Computed values

Calculations on LiCuO in I4/mmm with r²SCAN+U yield a net magnetization of 0.0 μ_B/atom.
With HSE, we obtain for RuBeSi in I4mm an electron complexity factor (HSE06) of 3.1, a m_e* (HSE06, lightest direction) of 0.54 m_e, a HSE06 electron effective mass along the heaviest direction of 0.74 m_e, a smallest HSE06-calculated vertical energy difference between the electron band and the next band near the CB edge of 2.18 eV, an assured N_v*K* for electrons (HSE06) of 3.1 and an assured HSE06 electron DOS effective mass of 1.40 m_e.
With r²SCAN, of the electrons alone, at long wavelengths, we obtain for Rb2KBa2W2O8(AsO4) in P-1 an optical index n of 1.601 and a birefringence Δn of 0.030.
With Meep, on r²SCAN with the gap of HSE06, we obtain for monoclinic AlNbO4 a wire-grid polarizer extinction ratio at 193 nm of 27.9 dB and a wire-grid transmittance T at λ = 193 nm of 18 %.